Mn2CoPt (P4/mmm); RPA@PBEsol (remark: doubtful: it includes the strain energy of another functional's geometry); energy of mixing from Co3Pt and Mn3Pt in the Pm-3m structure 33.02 meV/atom